rev-vdW-DF2 gives a single In_Mo defect on a site 4.0 Å under the stepped (321) surface of Mo a height of In above the clean surface's top atoms of -3.99 Å, a displacement of In from the lattice site of 0.02 Å, a distance from In to the nearest Mo of 2.79 Å, a Bader charge of In of -0.06 e and a largest displacement of a host atom of 0.11 Å.
ωB97M-V//ωB97X-D3(BJ) predicts that the gas-phase reaction HfCl4 + HOSiH2OSiH2OH → Hf(OSiH2OSiH2OH)Cl3 + HCl (second reactant: a molecular model of a pair of neighbouring silanols; surface modeled: silica) (remark: not checked against measurements; the saddle lies below the separated products; a proton relay through the neighboring OH wasn't searched, and can be far lower; another of the model's groups binds in the highest saddle, which may lie too low) has an activation enthalpy at 298 K (from separated reactants, singlet path) of -68.1 kJ/mol.
scalar-relativistic MP2 gives a pair of neutral Rh and Te atoms in vacuum (lowest electronic state found, head-on collision, by centre-of-mass energy) (remark: not checked against measurements; far from CCSD(T), as second order isn't enough) a distance of closest approach (at 3 eV) of 1.783 Å and a distance of closest approach (at 10 eV) of 1.650 Å.
a collision-limit estimate on PBE0-D3(BJ) predicts that the gas-phase reaction Ti(SiH3)Cl3 → Ti(SiH3)Cl2 + Cl (remark: not checked against measurements) has a log10 of an upper bound on the high-pressure rate constant in s⁻¹ (200 °C) of -27.4, a log10 of an upper bound on the high-pressure rate constant in s⁻¹ (300 °C) of -19.5 and a log10 of an upper bound on the high-pressure rate constant in s⁻¹ (400 °C) of -14.0.
r2SCAN-D4//ωB97X-D3(BJ) predicts that the gas-phase ion-pair formation e⁻ + C6H5I → C6H4I⁺ (SMILES Ic1[c]cccc1) + H⁻ + e⁻ (parent molecule: iodobenzene) (remark: not checked against measurements) has a thermochemical threshold energy at 0 K of 12.27 eV.
rev-vdW-DF2//r2SCAN+rVV10 gives the reaction O-SiMe3* + OH → O-SiMe2(OH)* + Me (ligand's substitution by a radical; following O-H* + SiMe3(NMe2) → O-SiMe3* + HNMe2; the grafted Si is bonded to one O of the surface) on hydroxylated α-cristobalite SiO2(101) with 4.9 single silanols per nm² (1.63 nm² cell) (remark: not checked against measurements; a barrierless path may exist; other bonds change too) an activation barrier (from an intermediate) of 1.19 eV, a transition-state energy (relative to the separated reactants) of -0.19 eV and a reverse barrier (from an intermediate) of 1.84 eV.
GGA-PBEsol gives hexagonal Co (cobalt) in P6_3/mmc (in compression along [0001], other stresses relaxed) a transverse strain (along [2-1-10], at 12% compressive strain) of 4.2 %, a transverse strain (along [2-1-10], at 14% compressive strain) of 5.4 %, a transverse strain (along [2-1-10], at 16% compressive strain) of 7.1 %, a transverse strain (along [2-1-10], at 17% compressive strain) of 8.1 % and a transverse strain (along [2-1-10], at 18% compressive strain) of 9.4 %.
r²SCAN predicts that an O atom (bonded to 1 In and 2 Zn; 2.83 Å from the defect) at interstitial H (charge -1; as a hydroxyl; nearest metals Ga at 2.4 Å, Zn at 2.6 Å, In at 2.8 Å, Zn at 3.3 Å and Zn at 3.4 Å) in amorphous InGaZnO4 of low density (4.75 g/cm³) (remark: not checked against measurements; a learned potential made the glass; metals trap two of the electrons, and in HSE06 such forms are almost never as stable as charge +1; includes a lasting rearrangement of the glass; without the cell's charged background, about 0.2 eV higher per unit of positive charge; with the core hole its sign may differ) has an initial-state O 1s binding-energy shift (relative to its element's mean in the defect-free film) of -0.52 eV and an initial-state O 1s binding-energy shift (relative to the same atom without the defect) of -0.21 eV.
LAK + Boltzmann transport with a constant mean free path predicts that cubic AuTi3H3 in Pm-3n (r2SCAN structure) (remark: the same calculation in r2SCAN missed its lab check) has an ordinary weak-field Hall coefficient at 295 K (negative if electron-like) of 3.68 ×10⁻¹⁰ m³/C.
HSE06-D3(BJ)//r2SCAN+rVV10 gives the reaction BH2* → BH* + H* (decomposition of an adsorbed fragment; the group's H moves to a surface Si atom that is three or more bonds from its site, and its B atom bonds to a surface Ge atom that is bonded to its site) at the two atoms of one dimer (Ge-BH2 and Ge-H) on Si(001)-(2×1) with no spectator adsorbates around the reaction site (2.36 nm² cell) (remark: not checked against measurements; the surface rearranged as it relaxed) a reaction energy (to the product, at the best site found) of -0.83 eV.
r2SCAN ΔSCF predicts that F replacing O in wurtzite beryllium oxide in P6_3mc (charge +1, atom: O with 4 Be at 1.58 to 1.68 Å, 2.7 Å from the defect) (remark: such values missed their lab check) has a core-level O 1s binding-energy shift (relative to the perfect crystal) of 0.82 eV, an initial-state part of the O 1s shift (relative to the perfect crystal) of 0.79 eV and a final-state (screening) part of the O 1s shift (relative to the perfect crystal) of 0.03 eV.
HSE06 on r2SCAN+rVV10 geometries predicts that gadolinium–cerium co-doped tetragonal Hf0.5Zr0.5O2 (P42/nmc), on 12.5% and 6.25% of cation sites respectively, with 3.12% of O sites vacant as compensation (stress-free, one quasi-random Hf13Zr13Gd4Ce2O62 cell) (remark: not checked against measurements; the polar phase is strongly distorted; a more distorted form of the stress-free polar phase is lower; the tetragonal cell is distorted, and is tetragonal only on average; nearer to cubic than to tetragonal; 4f levels left out) has a highest filled level relative to the polar Pca21 phase's (aligned at the anions) of -0.02 eV and a lowest empty level relative to the polar Pca21 phase's (aligned at the anions) of -0.21 eV.